First-principles data

Crystal & Symmetry & Method & Formation energy from the elements [eV/atom] \\
\hline
CsCaLaBr6 & P312 & r2SCAN & -2.4 \\